With r2SCAN+D3(BJ)-ATM, we obtain for a neutral O interstitial in Mg7Au (Fm-3m) (64-atom cell, Au-rich) (remark: doubtful) a formation energy of -5.0 eV.